Calculated properties

DFT (r2SCAN) predicts that Hf₃Sc₁₃ in Amm2 has a nearest neighbours (Sc–Hf) of 3.14 Å and a nearest neighbours (Sc–Sc) of 3.15 Å.
DFT (r2SCAN) gives Pd₈Ti₂As in Immm a nearest neighbours (Pd–As) of 2.37 Å, a nearest neighbours (Pd–Pd) of 2.67 Å and a nearest neighbours (Ti–Pd) of 2.70 Å.
DFT (r2SCAN) predicts that PdHf₃Sb₇ in Pnma has a nearest neighbours (Pd–Sb) of 2.68 Å and a nearest neighbours (Hf–Sb) of 2.96 Å.
DFT (r2SCAN) gives ZrHf₃N₂ in P3̄m1 a nearest neighbours (Hf–N) of 2.25 Å and a nearest neighbours (Zr–N) of 2.30 Å.